Computed values

Crystal & Space group & Case & Theory & Calculated E_gap [eV] \\
\hline
Na4AuIBrCl & P2/m, no. 10 & - & DD-r2SCANH & 3.97 \\
Ra2LuBiO6 & C2/m, no. 12 & with the lattice vectors of Ra2LaBiO6 & HSE06 hybrid DFT & 2.33 \\
Bi3InS6 & R3m, no. 160 & +1.5% (0001) biaxial strain & HSE06+D3(BJ) & 1.17 \\
KCuGaBO4 & I-4, no. 82 & - & GGA-PBEsol & 0.55 \\